1. TaSnSe4 (space group P2/m), +4.5% uniaxial strain along [001], other dimensions held: PBE+D3(BJ) mean nearest-neighbor separation 2.635 angstrom, smallest first-neighbour distance of selenium 2.604 angstrom, distance from Se to its farthest first-shell neighbor 2.881 angstrom
2. TiSSe, 2D slab, at the lattice parameters of SnSSe: DFT-PBEsol mean nearest-neighbor separation 2.483 angstrom, thickness excluding van der Waals radii 2.892 angstrom, average nearest-neighbor distance at the 6-coordinate Ti site 2.538 angstrom